Formula, Case, Method, Bader charge on the reacting I atom in the transition state [e]
I-covered Co(0001) (1.2 I atoms per nm² on the terrace), "etch step *CoI + *I → CoI2(g) (the Co is an adatom, and takes I from the terrace), 0.84 nm² cell", r2SCAN+rVV10, -0.36